Simulation summary

SC16 CuCl, Se atom occupying a Cl lattice site (SeCl), 1/16 substitution by DFT (LDA) (remark: doubtful: the moment doesn't fit the electron count, so bands are partly filled on this k-mesh) -> total magnetic moment per cell 0.861 μ_B, highest spin magnetic moment among all atomic sites 0.141 μ_B
Ti₂MoAl (110) in Fm3̄m, 8.9 Å thick film by DFT (PBEsol) -> density of electronic states g(E) within roughly 0.2 eV on either side of the Fermi level 1.027 states/eV per atom